{"compound": "trigonal C₂HfMo₂Si", "space_group": "P3m1", "method": "MACE-MPA-0 (machine-learned potential)", "minimum optical phonon frequency ω_min at the Γ point (imaginary modes negative) [cm-1]": 99.12}